When rhombohedral MgHgSeTe (space group R3m, rhombohedral) is calculated with PBE+D3(BJ) (remark: doubtful: the gap is so narrow that the bands may be inverted), the conduction-band effective mass is 0.04 m_0.